crystal & system & method & remark & shortest bond length Hf-O [Å] & longest bond length Hf-O [Å] & bond length Hf-F (to the adsorbate) [Å] \\
\hline
aminated monoclinic HfO$_{2}$(001) (bridging NH$_{2}$: 3.8 nm⁻², bridging OH: 3.8 nm⁻²) & surface Hf atom (bonded to 6 O, and to F of the adsorbate; 1.6 Å below the adsorbate-free surface's top heavy atom) beside reacted HF (split into F (on Hf) and H (on N)), coverage 0.95 per nm² & r2SCAN+rVV10 & the surface is metastable, as it has a lower form; other products may be lower & 2.01 & 2.26 & 2.17 \\